Calculated properties

[HSE06] ordered Ga0.2Al0.8P (Imm2, No. 44): net moment = 0.00 μB/atom
[r²SCAN] AgCuGeSe3 (Cc, No. 9): net moment = 0.00 μB/atom
[r2SCAN+rVV10] Na3BiSe3 (P2_13, No. 198): net moment = 0.00 μB/atom
[r2SCAN+rVV10] Ag2MgO4 (I4_1/a, No. 88): net moment = 0.00 μB/atom